Computed values

TASK on r2SCAN geometries predicts that Ga-site-doped GaSb (F-43m) with 2.7×10²⁰ Zn atoms per cm³ (1.56% of that sublattice) (neutral dopants in a periodic supercell, lattice constants fixed at the undoped r2SCAN+rVV10 values, without SOC) (remark: not checked against measurements) has a number of free holes contributed by each dopant atom of 1.